Computed values

* W2MoSe4Te2 (#156), +1.5% (0001) biaxial strain: TASK calculated energy band gap 0.78 eV
* Ta2WSiC4 (#156), ε_biax = +2.25% in the (0001) plane, all other strains zero: DFT (r2SCAN) average nearest-neighbor distance ⟨dNN⟩ 2.006 Å, minimum first-shell distance around Si 1.937 Å, distance from Si to its farthest first-shell neighbor 2.007 Å